Computed values

LaPd2ZnHg (space group F222) by HSE06 => electronic density of states near the Fermi level (within about 0.4 eV) 0.438 states/eV per atom, mixing energy relative to LaPd2Zn2 and LaPd2Hg2 in the I4/mmm structure 13.97 meV atom⁻¹
MnFeCoNi (space group I-4m2), (100) surface, 5.2 Å film by r²SCAN => electronic density of states near the Fermi level (within about 0.2 eV) 0.842 states/eV per atom, spin polarisation in the vicinity of the Fermi level -60.31 %, maximum local spin moment 3.960 Bohr magnetons